According to DFT (r2SCAN), TaVGe (Fmmm, No. 69) (keeping the TaNbGe lattice) has a mean distance between the vanadium site and the 15 closest atoms of 3.079 angstrom.